Computed values

crystal & symmetry & system & method & remark & computed E_gap [eV] & experiment \\
\hline
rhombohedral Ni3Se2 & R32 & - & HSE06 hybrid DFT & - & 0.00 & - \\
FeTa2 & P-3m1 & at 2.5 GPa & HSEsol & - & 0.00 & - \\
SSnTe & C2/m & +1.6% biaxial strain in the (100) plane & rev-vdW-DF2 & - & 0.00 & - \\
CaCo2O6 & P-31m & +0.75% uniaxial strain along [11-20] & HSE06 hybrid DFT & doubtful: the cells may be in different spin or electronic states, so their differences needn't come from the stated change & 0.00 & - \\
CCa2Cu2Ge2 & C2/m & - & HSE06 hybrid DFT & - & 0.00 & - \\
BrSbSe & P2_1/m & - & HSE06+D3 & - & 1.46 & BrSbSe (Pnma): band gap = 1.92 eV (single crystal, photoconductivity spectrum) \\
Hg4SSe4Zn & R3m & - & HSE06 hybrid DFT & - & 0.15 & - \\
Zr2Fe2Al & Immm & +1.5% uniaxial strain along [100] & HSE12 & - & 0.00 & - \\